DFT results

At the PBEsol level, CsKCAs2 (#8) ((1+1) SL) shows an ω_max(Γ) of the simulation cell of 1103 cm^-1.